Crystal, Space group, System, Functional, Remark, Result
Cl-terminated Ge(110), -, "reaction SiH2(g) + Cl* → SiH2Cl* (insertion in a surface bond) at a surface Ge atom, 1.36 nm² surface cell", r²SCAN+rVV10, includes the strain of a crowded layer, Si-Ge bond length of the newly formed bond in the product 2.46 Å; Si-Cl bond length of the newly formed bond in the product 2.04 Å
a-TiO₂ (4.1 OH/nm²), -, "reaction [C2H3O2]* + Ru(tmm)(CO)3 → [C2H3O2]Ru(tmm)(CO)2* + CO (Ru(tmm)(CO)3 = tricarbonyl(trimethylenemethane)ruthenium) at a full inhibitor layer of acetic acid (bound by AcOH + OH* → C2H3O2* + H2O; 4.1 per nm²), 1.46 nm² slab cell, gas phase at 10 Pa", transition-state theory on r²SCAN+rVV10, not checked against measurements; an unconfirmed saddle; one patch of a glass that a learned potential made; with estimated vibrations, "base-10 logarithm of the per-site net rate in s⁻¹ at 150 °C, assuming no competing reactions -15.5; base-10 logarithm of the per-site net rate in s⁻¹ at 250 °C, assuming no competing reactions -12.7; base-10 logarithm of the per-site net rate in s⁻¹ at 350 °C, assuming no competing reactions -10.8"
elementary step CH₃CH(CH₃)CH(CH₃)CH₃* + * → CH₃CH(CH₃)C(CH₃)CH₃* + H* on Ru(101̄1), -, -, harmonic transition-state theory on r²SCAN+rVV10//rev-vdW-DF2, the same calculation in rev-vdW-DF2 missed its lab check on barriers, "base-10 logarithm of the forward reaction rate constant in s⁻¹ at 200 °C 5.4; base-10 logarithm of the forward reaction rate constant in s⁻¹ at 300 °C 6.6; base-10 logarithm of the forward reaction rate constant in s⁻¹ at 400 °C 7.4; common logarithm of the rate constant of the back reaction in s⁻¹ per site, at 300 °C and unit coverages 3.9; log10 of the reactive sticking probability at 300 °C -1.1"
β-Si₃N₄(0001) with 6.0 OH/nm² and 6.0 NH/nm², -, "reaction N-H* + Hf(NO3)4 → N-Hf(NO3)3* + HNO3, 1.50 nm² supercell", r²SCAN+rVV10, this method missed its lab check on barriers; other bonds change too; the slab has a lower form, energy of the transition state with respect to the separated reactants 0.48 eV
MeSO3H adsorbed on bare β-Mo2N(001), -, 0.69 intact molecules per nm², r²SCAN+rVV10, "the surface is metastable, as it has a lower form; at best metastable, as a reacted form is lower in r2SCAN+rVV10", "E_def,surf 0.11 eV; adsorbate contribution to the deformation energy 0.20 eV; interaction term of the adsorption energy, with adsorbate and surface in their deformed geometries -1.79 eV; E_ads,nl (nonlocal dispersion part of the adsorption energy) -0.42 eV"
ionizing collision of an electron with a free RhO(OH)₂ molecule producing Rh(OH)₂ + O⁺ + 2e, -, -, B2GP-PLYP-D3(BJ)//ωB97X-D3(BJ), not checked against measurements, thermochemical threshold E_th(0 K) 17.84 eV
formation of the In(OH)₂⁺/H⁻ ion pair in electron collisions with free InH(OH)₂ molecules, -, -, r²SCAN-D4//ωB97X-D3(BJ), not checked against measurements, thermochemical threshold E_th(0 K) 9.87 eV
amorphous InGaZnO_x (In/Ga/Zn molar ratio 5/1/3), -, "In atom (bonded to 6 O; 3.91 Å from the defect) at an O vacancy holding one H (charge -1; as H on metal; the missing O was bonded to 2 In, 1 Ga and 1 Zn; nearest metals Ga at 2.0 Å, In at 2.2 Å, In at 2.2 Å, Zn at 2.3 Å and In at 3.4 Å)", LAK on r²SCAN geometries, "such values missed their lab check, which had only other elements; a learned potential made the glass; it may ionize in a larger cell; metals trap two of the electrons, and in HSE06 such forms are almost never as stable as charge +1", C_Q (e²qQ/h) of ¹¹⁵In -87 MHz
Si(111) with an on-top H monolayer (one per top Si) plus an additional 5.2 HCl per nm², -, "recoil ejection of SiCl3 from the surface, T = 0 K, supercell area 1.15 nm², one trajectory following a 6.102 eV outward normal recoil of the whole SiCl₃ species, with its Si atom 1.72 Å deeper than the topmost atom and 1 Si–Si bond to the surface", r²SCAN molecular dynamics, -, SiCl₃ displacement along the outward normal at t = 185.59 fs 3.51 Å
interstitial C at the coincidence interface of tetragonal MoSi2(110) with two sheets of graphene, -, "most stable site, one solute atom per 0.71 nm², matched at 4:13 surface cells, rotated by 13.9°, graphene strained by 2.1% and 1.8%", r²SCAN+rVV10, "an idealized interface, with no sites tried inside the graphene", d_min(C-Si) at the C solute 1.77 Å; d_min(C-Mo) at the C solute 2.33 Å; Bader charge of the C solute -2.26 e; Hirshfeld-partitioned magnetic moment of solute C 0.00 μ_B; Voronoi polyhedral volume of the C solute atom 12.7 Å³
4H-SiC, P63mc, "O on C's site next to a vacancy of C, 4H polytype, charge +1, spin 1/2, on the hexagonal site of C and the quasi-cubic site of C, about Cs symmetry, nucleus: Si with 3 C at 1.87 to 1.91 Å and 1 Si at 2.62 Å, with the most spin, mean of 2 alike", r²SCAN on HSE06 geometries, the isotropic part lacks core polarization, ²⁹Si isotropic hyperfine coupling constant -236 MHz; axial component b of the ²⁹Si hyperfine tensor (A∥ = a + 2b) -29.3 MHz
isolated neutral Se–Sr atom pair, -, "lowest-energy state found, zero impact parameter, as a function of c.m. collision energy", scalar-relativistic ωB97M-V, not checked against measurements, distance of closest approach at 1 eV 2.000 Å; distance of closest approach at 3 eV 1.910 Å; distance of closest approach at 10 eV 1.717 Å; distance of closest approach at 30 eV 1.448 Å; distance of closest approach at 100 eV 1.135 Å; distance of closest approach at 300 eV 0.861 Å